- Ba2N2Br (C2/c): PET-OMat-S (machine-learned potential) lowest zone-center optical phonon frequency (negative if imaginary) 58.28 1/cm
- Hg2Zn3S2Te3 (Imm2): Stillinger-Weber (force field) lowest zone-center optical phonon frequency (negative if imaginary) 37.95 1/cm
- AgAlTe2 (#115): LDA lowest zone-center optical phonon frequency (negative if imaginary) 39.28 1/cm
- CuAg2In (I4/mmm): MACE-MPA-0 (machine-learned potential) lowest zone-center optical phonon frequency (negative if imaginary) 77.00 1/cm